The band of the C-O stretch of O bonded to C and Hf (mixed with the rock of CH3 bonded to C; the lower in wavenumber of 2 such; 2 modes per cell) at the reacting site after the step O-H* + Hf(OiPr)4 → O-Hf(OiPr)3* + iPrOH on α-cristobalite SiO$_{2}$(101) slab bearing 4.9 single silanols (≡Si-OH) per square nanometer of surface (simulation cell of 1.6 nm²) was studied in rev-vdW-DF2 (remark: the product may have lower forms), where its average length of the bonds undergoing the stretching vibration equals 1.433 Å. An O atom (bonded to 2 In and 2 Ga; 2.73 Å from the defect) at an O vacancy holding one H (charge -1; as H on metal; the missing O was bonded to 1 In, 1 Ga and 2 Zn; nearest metals Ga at 1.8 Å, Zn at 2.1 Å, In at 2.4 Å, Zn at 2.7 Å and Ga at 3.2 Å) in amorphous oxide with a metal composition of In:Ga:Zn = 3:2:1 was studied in LAK on r²SCAN geometries (remark: such values missed their lab check; a learned potential made the glass; it may ionize in a larger cell; metals trap two of the electrons, and in HSE06 such forms are almost never as stable as charge +1), where its electric quadrupole coupling constant C_Q of the O-17 nucleus equals -3.22 MHz. Within r²SCAN on HSE06 geometries, the beryllium-vacancy pair ($\mathrm{Be_{B}}$–$\mathrm{V_{N}}$) in h-boron nitride (space group P6$_{3}$/mmc) (at the measured lattice, charge +1, spin 1/2, about Cs symmetry, nucleus: B with 2 N at 1.38 Å, with the most spin, mean of 2 alike) (remark: this charge is never the stable one) is found to have a boron-11 quadrupole coupling constant (QCC) of -4.59 MHz and a Voronoi spin population of the atom of 0.358 electrons. the reaction HfCp(NH)Cl3* → HfCp(NH)Cl2* + Cl* on Hf/N-terminated HfN(100) was studied in RPBE//rev-vdW-DF2 (remark: the saddle has no imaginary mode on a rigid slab), where its intrinsic activation energy of the surface step, from the adsorbed reactant equals 0.61 eV. Within DFT (r2SCAN), CuBe (space group Pm-3m) ((112)[-1-11] shear loading, all other σ$_{ij}$ = 0) is found to have a linear-elastic shear modulus of 53 GPa. An O atom (neighbours Ga at 1.88 Å (which has 3 O), Ga at 1.91 Å (4 O), Ga at 2.04 Å (4 O); 2.8 Å from the defect) at an O vacancy holding one H (charge 0; as H on metal; the missing O was bonded to 2 Ga and 1 Zn; nearest metals Ga at 1.8 Å, Zn at 2.0 Å, Ga at 2.2 Å, Ga at 2.6 Å and Ga at 2.8 Å) in amorphous Ga-Zn oxide (Ga:Zn = 5:1) was studied in LAK on r²SCAN geometries (remark: a learned potential made the glass; it may ionize in a larger cell; this form is never the stable one in HSE06), where its local s spin magnetization inside the PAW sphere equals 0.014 electrons and its p-orbital spin population in the atom's PAW sphere equals 0.069 electrons. Within rev-vdW-DF2, the band of the Hf-O stretch of OH bonded to three Hf (the lower in wavenumber of 2 such; one mode per cell) at the reacting site before the step O-H* + O-HfCl3* → (O)2HfCl2* + HCl (earlier: HfCl4 binds at O-H and loses Cl as HCl; one surface proton had also moved) on hydroxylated m-HfO$_{2}$(001) surface at a bridging OH coverage of 7.6 nm⁻² (simulation cell of 1.1 nm²) (remark: such values missed their lab check in r2SCAN+rVV10; less sure, as it couples to atoms that were held) is found to have a harmonic vibrational frequency of 401 1/cm. An O atom (in CH3O3S, which has no bond to the surface; bonded to S; accepting an H bond from N; one of 3 alike) of reacted MeSO3H (split into CH3O3S (with no bond to the surface) and H (on N)) on (111)-oriented TiN with one NH on every N site of the next growth layer (adsorption density 1.08 nm⁻²) was studied in r²SCAN ΔSCF on r²SCAN+rVV10 geometries (remark: not checked against measurements; an idealized termination; other products may be lower; the hole is probably overscreened in this small cell), where its core-level O 1s binding-energy shift (relative to O bonded to S in gaseous MeSO3H, after adding the adsorbate-free surface's work function) equals -4.56 eV and its final-state (screening) part of the O 1s shift (relative to O bonded to S in gaseous MeSO3H, after adding the adsorbate-free surface's work function) equals -1.84 eV.